First-principles data

With r²SCAN, we obtain for CoCu2Zr3 (Cmmm) a ΔHf of -0.18 eV per atom.
With r²SCAN, we obtain for MgSr4 (I4/mmm) a logarithmic volume derivative of the magnetic moment of -0.19 and a K of 14.4 GPa.
With r²SCAN+rVV10, we obtain for Na2BaSnTe4 (I-42m) a linear pressure coefficient of Eg of -57.5 meV/GPa, a calculated dE_g/d ln V of 1.48 eV, a calculated slope of the minimum direct gap vs. ln(V/V0) of 1.48 eV and a K of 25.8 GPa.
With r²SCAN, we obtain for AlLaPdPt (P-6m2) a ρ × λ (worst axis) of 21.1 ×10⁻¹⁶ Ω m².
Calculations on AgF4Li (C2/c) with r²SCAN shifted to the HSE06 gap yield a zero-frequency electronic refractive index of 1.75, a high-frequency dielectric constant ε∞ of 3.05, a n(589 nm) of 1.80, a static electronic birefringence of 0.255, a birefringence Δn at 589 nm of 0.289 and a Vd of 18.
With r²SCAN+rVV10, we obtain for GeLa6Sb2Se3 (C2/m) a Fermi-level DOS projected onto La 5d orbitals (per eV per La atom) of 0.52, a Fermi-level DOS projected onto La 4f orbitals (per eV per La atom) of 0.081, a Fermi-level DOS projected onto Ge 4s orbitals (per eV per Ge atom) of 0.001, a Fermi-level DOS projected onto Ge 4p orbitals (per eV per Ge atom) of 0.12, a Fermi-level DOS projected onto Sb 5s orbitals (per eV per Sb atom) of 0.001 and a Fermi-level DOS projected onto Sb 5p orbitals (per eV per Sb atom) of 0.085.
With r²SCAN+U, we obtain for NiO6PtRh (P-31c) a total magnetic moment per atom of 0.11 Bohr magnetons per atom.
With r²SCAN+rVV10, we obtain for PtSb2Sr (Cmcm) (remark: metallic, and in good metals electrons carry most of the heat) a κe at room temperature (Wiedemann–Franz, r2SCAN) of 19 W m⁻¹ K⁻¹, a B/G of 3.01, a compressional wave velocity of 3.53 km/s, a transverse acoustic velocity of 1.69 km/s, a Debye-averaged speed of sound of 1.90 km/s, a characteristic Debye temperature Θ of 190 K and a minimum lattice thermal conductivity κ_min of 0.43 W m⁻¹ K⁻¹.
Calculations on DyKO12P4 (C2/c) with r²SCAN yield a B/G of 1.17, a compressional wave velocity of 4.75 km/s, a transverse acoustic velocity of 3.00 km/s, a Debye-averaged speed of sound of 3.30 km/s, a characteristic Debye temperature Θ of 418 K and a minimum lattice thermal conductivity κ_min of 1.1 W m⁻¹ K⁻¹.
Calculations on AuCoSc4 (C2/c) with r²SCAN yield an average Bader volume per Sc atom of 13.9 Å^3, an average Bader volume per Co atom of 25.6 Å^3 and an average Bader volume per Au atom of 40.5 Å^3.
Calculations on InIr2Ti (I4/mmm) with r²SCAN (remark: metallic, and in good metals electrons carry most of the heat) yield a κel at room temperature from the Wiedemann–Franz relation of 62 W m⁻¹ K⁻¹, a B/G of 2.23, a compressional wave velocity of 5.03 km/s, a transverse acoustic velocity of 2.66 km/s, a Debye-averaged speed of sound of 2.98 km/s, a characteristic Debye temperature Θ of 354 K and a minimum lattice thermal conductivity κ_min of 0.92 W m⁻¹ K⁻¹.
With r²SCAN, we obtain for C2NSe3Zr6 (C2/m) a ΔHf of -1.42 eV per atom.
With r²SCAN+U, we obtain for LaNiO3 (Imma) a μ_Ni of 1.19 μB.
Calculations on SrTi4(PO4)6 (R-3) with r²SCAN yield a shear modulus G of 55.2 GPa, a Young's modulus E of 130 GPa, a Poisson coefficient of 0.18, a ρ of 3.11 g cm⁻³, a K of 62.7 GPa and a universal anisotropy factor AU of 0.70.
With r²SCAN+rVV10, we obtain for KLuSe2 (R-3m) an average partial charge on potassium by Bader partitioning of 0.79 e, an average partial charge on lutetium by Bader partitioning of 1.93 e and an average partial charge on selenium by Bader partitioning of -1.36 e.
With r²SCAN+rVV10, we obtain for K3SbSe4 (R3c) a calculated minimum vertical gap between the valence and conduction bands of 1.76 eV and a calculated electronic band gap Eg with SOC included of 1.71 eV.
With r²SCAN, we obtain for C2F5LaN4Sr3 (Cm) a V/N of 14.4 Å³ per atom.
With r²SCAN+rVV10, we obtain for GaPaBr6 (C2/m) an effective density of states in the valence band at room temperature of 8.3e+19 per cm³ and an energy separation between the two highest valence bands of 0.91 eV.
Calculations on SrCaLa2Te4 (P2/m) with r²SCAN+rVV10 yield a plasma frequency of 3.44 eV, a root-mean-square Fermi velocity of 5.65 ×10⁵ m/s, a ρ0λ product of 24.5 ×10⁻¹⁶ Ω m², a lowest free-carrier plasma energy of 2.97 eV, a maximum Drude plasma frequency of 3.70 eV and a resistivity scaling figure of merit ρλ for the best axis of 21.5 ×10⁻¹⁶ Ω m².
Calculations on Au3Ti4V (P4/mmm) with r²SCAN yield an interband ε2 at 0.5 eV of 72, an interband ε2 at 0.75 eV of 51, an interband ε2 at 1 eV of 42, an interband ε2 at 1.25 eV of 28, an interband ε2 at 1.5 eV of 22 and an interband ε2 at 2 eV of 18.
Calculations on O7Pt2Y2 (Fd-3m) with r²SCAN yield an energy separation between the two highest valence bands of 0.00 eV.
With r²SCAN + spin-orbit coupling, we obtain for pentlandite-type Co8FeS8 a Co orbital moment for magnetization along the a axis of 0.008 μB and a Fe orbital moment for magnetization along the a axis of 0.003 μB.
Calculations on AsCuIn2Te2 (I-4m2) with r²SCAN+rVV10 yield an ab-plane effective electron mass of 0.033 m_e and an electron m* (∥ c) of 0.037 m_e.
Calculations on Hf2PtTi (P4/mmm) with r²SCAN yield a L* (CIELAB colour) of 81, an a* coordinate in CIELAB color space of 0.00, a CIE 1976 b* coordinate of 11 and a CIELAB chroma of 11.